First-principles data

aqueous conversion of [MnCl3(H2O)3] (octahedral, quintet) to [MnCl3(H2O)2] (square pyramidal, quintet), any H2O consumed or released counted as liquid water
functional: PBE0-D3(BJ)/SMD//B3LYP-D4 with no outer waters
remark: not checked against measurements
standard-state Gibbs free energy change (25 °C): 6.4 kJ/mol

the aqueous conversion of [Mn(C3H4N2)(OH)(H2O)4]⁺ (distorted octahedral, sextet, ligand bound by 1 ring N, protonated at ring N) to [Mn(C3H4N2)(OH)(H2O)3]⁺ (trigonal bipyramidal, sextet, ligand bound by 1 ring N, protonated at ring N), balanced by liquid water; ligand, in any protonation state: imidazole
functional: PBE0-D3(BJ)/SMD//B3LYP-D4 with no outer waters
remark: not checked against measurements
standard-state Gibbs free energy change (25 °C): -7.4 kJ/mol